crystal & space group & system & method & result \\
\hline
Sr4Ga6O12S & I-43m & +2.25% biaxial strain in the (001) plane & DFT (r2SCAN) & ΔE vs. the undeformed cell 4.023 meV/atom; half-trace of the in-plane stress tensor (compression negative) 1.623 GPa \\
BaCa$_2$AlO$_4$F & I4/mcm, #140 & - & hybrid DFT (HSE06) & ΔE$_f$ -3.24 eV/atom \\
CuAlSSe & P1 & P1 order with 58% unlike pairs & M05 & calculated energy gap 3.75 eV \\
SrBa$_4$Se$_4$S & Immm, #71 & - & hybrid DFT (HSE06) & volume per atom 34.7 Å³ per atom \\